Computed values

With PET-OMat-S (machine-learned potential), we obtain for TaGeAs (I4mm) a bulk elastic modulus of 138 GPa.
Calculations on trigonal In<sub>2</sub>AlP<sub>2</sub>As (P3m1) (+0.5% biaxial strain in the (0001) plane) with r²SCAN yield a length of lattice vector a of 4.143 Å, a lattice parameter c of 10.06 Å, a ρ<sub>calc</sub> of 4.371 g cm⁻³, a mean nearest-neighbor separation of 2.477 Å, a shortest Al–neighbor distance in the first coordination shell of 2.358 Å and a longest Al–X distance (X = first-shell neighbor) of 2.507 Å.